Simulation summary

Compound & Space group & Method & Result \\
\hline
CsNaCoBr4 & P21/m, #11 & r2SCAN+U+rVV10 & formation energy -1.39 eV/atom \\
NaTl2AsCl6 & R-3 & r2SCAN+rVV10 & nearest neighbours (As–Cl) 2.49 Å; nearest neighbours (Na–Cl) 2.70 Å; nearest neighbours (Tl–Cl) 3.20 Å \\